{"compound": "SrRhPt intermetallic", "space_group": "Imma, #74", "system": "(001)-oriented surface, half a plane of Pt termination above Sr", "method": "r2SCAN", "work function [eV]": 3.32}
{"compound": "Tb4FeGa12", "space_group": "Im-3m", "system": "(111) surface, ending in Fe over 3 Ga", "method": "r2SCAN", "work function [eV]": 4.09}
{"compound": "eta-Cu3OTi3", "system": "(110)-oriented surface, half a plane of Cu termination above Ti2Cu3O", "method": "r2SCAN", "work function [eV]": 3.76}
{"compound": "yttrium zirconium arsenide YZrAs", "space_group": "I4/mmm, #139", "system": "(101)-oriented surface, half a plane of Y termination above As", "method": "r2SCAN", "work function [eV]": 3.48}